Within r²SCAN-D4//ωB97X-D3(BJ), gaseous CoCp(CO)(py)⁻ (doublet, anion of: carbonyl(cyclopentadienyl)(pyridine)cobalt) is found to have an electronic energy of the quartet relative to the doublet of 0.38 eV.

gaseous CoCp(chd)⁻ (doublet, anion of: (1,3-cyclohexadiene)(cyclopentadienyl)cobalt) was studied in r²SCAN-D4//ωB97X-D3(BJ), where its electronic energy of the quartet relative to the doublet equals 0.62 eV.

gaseous Co(acac)(C2H4)⁻ (doublet, anion of: (acetylacetonato)(ethylene)cobalt) was studied in r²SCAN-D4//ωB97X-D3(BJ), where its electronic energy of the quartet relative to the doublet equals 0.27 eV.

Within B2GP-PLYP-D3(BJ)//ωB97X-D3(BJ), gaseous NiH(dmamp)⁺ (doublet, cation of: (1-dimethylamino-2-methyl-2-propoxo)hydridonickel) (remark: spin-contaminated) is found to have an electronic energy of the quartet relative to the doublet of 0.21 eV.

gaseous Pd(OH)(Me-amd)⁺ (doublet, cation of: (N,N'-dimethylacetamidinato)(hydroxo)palladium) was studied in r²SCAN-D4//ωB97X-D3(BJ), where its electronic energy of the quartet relative to the doublet equals 0.62 eV.